r2SCAN+rVV10 predicts that the 151Eu Mössbauer effect in Cs-K-Eu-Bi compound CsKEu$_2$Bi$_2$ (space group P4mm) has an isomer shift against EuF3 (Eu) of -9.5 mm/s, a quadrupole coupling (Eu) of 5.95 mm/s, a field gradient Vzz (Eu) of 4.73 ×10²¹ V/m² and a field gradient's asymmetry (Eu) of 0.06.
r2SCAN gives the 151Eu Mössbauer spectrum of K3Eu(AsO4)2 (space group P21/m) an isomer shift against EuF3 (Eu) of 1.0 mm/s.
r2SCAN gives the 151Eu Mössbauer effect in EuMgH$_4$ (europium magnesium hydride) (space group Cmc2$_1$) an isomer shift against EuF3 (Eu) of -11.8 mm/s, a quadrupole coupling (Eu) of 15.77 mm/s, a field gradient Vzz (Eu) of 12.5 ×10²¹ V/m² and a field gradient's asymmetry (Eu) of 0.32.
r2SCAN predicts that the 151Eu Mössbauer effect in Eu-Pd-Ga compound EuPdGa$_3$ (space group Cmcm) has an isomer shift against EuF3 (Eu) of -9.1 mm/s, a quadrupole coupling (Eu) of -6.00 mm/s, a field gradient Vzz (Eu) of -4.77 ×10²¹ V/m² and a field gradient's asymmetry (Eu) of 0.26.
r2SCAN predicts that the 151Eu Mössbauer effect in EuFe$_2$(SeO$_3$)$_4$ (space group P2/m) has an isomer shift against EuF3 (Eu) of -7.5 mm/s.
r2SCAN+rVV10 gives the 151Eu Mössbauer spectrum of EuAgSb (space group P63/mmc) an isomer shift against EuF3 (Eu) of -11.3 mm/s, a quadrupole coupling (Eu) of 0.96 mm/s, a field gradient Vzz (Eu) of 0.76 ×10²¹ V/m² and a field gradient's asymmetry (Eu) of 0.00.
r2SCAN+rVV10 gives the 151Eu Mössbauer effect in CeEuO$_2$Br$_2$ (space group P4mm) an isomer shift against EuF3 (Eu) of -5.9 mm/s.
r2SCAN+rVV10 gives the 151Eu Mössbauer effect in CsEu$_2$Cl$_5$ (cesium europium chloride) (space group I4/mcm) an isomer shift against EuF3 (Eu) of -13.9 mm/s, a quadrupole coupling (Eu) of -3.57 mm/s, a field gradient Vzz (Eu) of -2.84 ×10²¹ V/m² and a field gradient's asymmetry (Eu) of 0.53.
r2SCAN predicts that the 151Eu Mössbauer effect in CsEuZnO$_3$ (cesium europium zinc oxide) (space group Cmcm) has an isomer shift against EuF3 (Eu) of 1.1 mm/s.
r2SCAN predicts that the 151Eu Mössbauer spectrum of Ba7EuIr2O12 (space group R32) has an isomer shift against EuF3 (Eu) of -2.1 mm/s.
r2SCAN gives the 151Eu Mössbauer effect in RaEu$_2$F$_8$ (radium europium fluoride) (space group C2/m) an isomer shift against EuF3 (Eu) of 1.9 mm/s.
r2SCAN+rVV10 gives the 151Eu Mössbauer effect in Rb-Eu-Mg-Bi compound Rb$_2$EuMgBi$_2$ (space group P$\bar{4}$m2) an isomer shift against EuF3 (Eu) of -9.1 mm/s, a quadrupole coupling (Eu) of 2.89 mm/s, a field gradient Vzz (Eu) of 2.30 ×10²¹ V/m² and a field gradient's asymmetry (Eu) of 0.00.
r2SCAN predicts that the 151Eu Mössbauer effect in Eu(HF)(BF$_4$)$_2$F (space group P2$_1$/m) has an isomer shift against EuF3 (Eu) of 1.3 mm/s.
r2SCAN predicts that the 151Eu Mössbauer effect in EuZn$_2$Si$_2$O$_7$ (space group Cmcm) has an isomer shift against EuF3 (Eu) of -13.8 mm/s, a quadrupole coupling (Eu) of 23.20 mm/s, a field gradient Vzz (Eu) of 18.5 ×10²¹ V/m² and a field gradient's asymmetry (Eu) of 0.31.
r2SCAN gives the 151Eu Mössbauer effect in Fr$_2$TlEuF$_6$ (francium thallium europium fluoride) (space group Fm$\bar{3}$m) an isomer shift against EuF3 (Eu) of 2.0 mm/s.
r2SCAN predicts that the 151Eu Mössbauer effect in Eu$_4$Re$_6$O$_{19}$ (europium rhenium oxide) (space group I23) has an isomer shift against EuF3 (Eu) of -6.7 mm/s.
r2SCAN gives the 151Eu Mössbauer effect in Eu(OH)$_2$Cl (space group P2$_1$/m) an isomer shift against EuF3 (Eu) of 1.1 mm/s.
r2SCAN+rVV10 predicts that the 151Eu Mössbauer spectrum of C9H14EuN3O10S3 (space group P-1) has an isomer shift against EuF3 (Eu) of 0.3 mm/s.
r2SCAN gives the 151Eu Mössbauer effect in SrEuTcH$_6$ (strontium europium technetium hydride) (space group F$\bar{4}$3m) an isomer shift against EuF3 (Eu) of -7.7 mm/s, a quadrupole coupling (Eu) of 8.88 mm/s, a field gradient Vzz (Eu) of 7.06 ×10²¹ V/m² and a field gradient's asymmetry (Eu) of 0.00.
r2SCAN predicts that the 151Eu Mössbauer spectrum of SrEuMgWO6 (space group F-43m) has an isomer shift against EuF3 (Eu) of -13.2 mm/s and a quadrupole coupling (Eu) of 0.00 mm/s.
r2SCAN gives the 151Eu Mössbauer effect in EuGdH$_4$ (europium gadolinium hydride) (space group P4/mmm) an isomer shift against EuF3 (Eu) of -8.5 mm/s, a quadrupole coupling (Eu) of -4.65 mm/s, a field gradient Vzz (Eu) of -3.70 ×10²¹ V/m² and a field gradient's asymmetry (Eu) of 0.00.
r2SCAN+rVV10 gives the 151Eu Mössbauer spectrum of EuCl3·6H2O (space group P2/c) an isomer shift against EuF3 (Eu) of 1.6 mm/s.
r2SCAN predicts that the 151Eu Mössbauer effect in MgZn2-type EuMg$_2$ has an isomer shift against EuF3 (Eu) of -7.5 mm/s, a quadrupole coupling (Eu) of 2.95 mm/s, a field gradient Vzz (Eu) of 2.34 ×10²¹ V/m² and a field gradient's asymmetry (Eu) of 0.45.
r2SCAN predicts that the 151Eu Mössbauer effect in EuAcAl$_3$O$_7$ (europium actinium aluminum oxide) (space group P2$_1$) has an isomer shift against EuF3 (Eu) of -13.8 mm/s, a quadrupole coupling (Eu) of -19.44 mm/s, a field gradient Vzz (Eu) of -15.5 ×10²¹ V/m² and a field gradient's asymmetry (Eu) of 0.59.
r2SCAN gives the 151Eu Mössbauer effect in KEuSiS$_4$ (space group P2$_1$/m) an isomer shift against EuF3 (Eu) of -4.4 mm/s.
r2SCAN gives the 151Eu Mössbauer effect in Na$_2$Eu(CO$_3$)F$_3$ (space group Pbca) an isomer shift against EuF3 (Eu) of 0.7 mm/s.
r2SCAN gives the 151Eu Mössbauer effect in europium-intercalated graphite (EuC$_6$) an isomer shift against EuF3 (Eu) of -11.7 mm/s, a quadrupole coupling (Eu) of -24.18 mm/s, a field gradient Vzz (Eu) of -19.2 ×10²¹ V/m² and a field gradient's asymmetry (Eu) of 0.00.
r2SCAN gives the 151Eu Mössbauer effect in Eu$_2$FeH$_6$ (europium iron hydride) (space group Fm$\bar{3}$m) an isomer shift against EuF3 (Eu) of -10.5 mm/s and a quadrupole coupling (Eu) of 0.00 mm/s.
r2SCAN+rVV10 predicts that the 151Eu Mössbauer effect in Na$_3$SrEu$_2$Sb$_2$As (space group Amm2) has an isomer shift against EuF3 (Eu) of -11.1 mm/s, a quadrupole coupling (Eu) of 10.85 mm/s, a field gradient Vzz (Eu) of 8.63 ×10²¹ V/m² and a field gradient's asymmetry (Eu) of 0.09.
r2SCAN predicts that the 151Eu Mössbauer effect in EuAlH$_5$ (europium aluminum hydride) (space group P2$_1$2$_1$2$_1$) has an isomer shift against EuF3 (Eu) of -12.8 mm/s, a quadrupole coupling (Eu) of -3.32 mm/s, a field gradient Vzz (Eu) of -2.64 ×10²¹ V/m² and a field gradient's asymmetry (Eu) of 0.34.
r2SCAN predicts that the 151Eu Mössbauer spectrum of EuCrGeO5 (space group Pbam) has an isomer shift against EuF3 (Eu) of -1.7 mm/s.
r2SCAN gives the 151Eu Mössbauer effect in EuAlB$_3$O$_7$ (space group Cmme) an isomer shift against EuF3 (Eu) of -14.7 mm/s, a quadrupole coupling (Eu) of 26.61 mm/s, a field gradient Vzz (Eu) of 21.2 ×10²¹ V/m² and a field gradient's asymmetry (Eu) of 0.54.